Computed values

According to PBEsol, ZrW2N3 in R32 (in the TiW2N3 lattice) has a calculated band gap of 0.00 eV.
According to DD-r2SCANH, ordered In0.2Ga0.2Al0.6As in Imm2 (in the InGaAl3P5 lattice) has a calculated smallest valence-to-conduction band gap at the same k-point of 2.136 eV.